First-principles data

| formula | space group | system | experiment | theory | remark | result |
|---|---|---|---|---|---|---|
| Tb2O2Se | I4/mmm | - | Tb2O2Se (P-3m1): ordered moment = 6.5 μB (for Tb, 1.5 K) | PBE0 | - | maximum spin magnetic moment on a single atom 5.889 μB |
| tin disulfide | - | 2D sheet | - | r2SCAN | - | calculated band-gap energy 1.97 eV |
| ThSeF2 | Pmmn | - | - | mTASK | doubtful | effective mass of electrons 3.65 m0 |
| magnesium orthosilicate | #164 | - | - | r2SCAN | - | median energy of optical transitions 13.24 eV |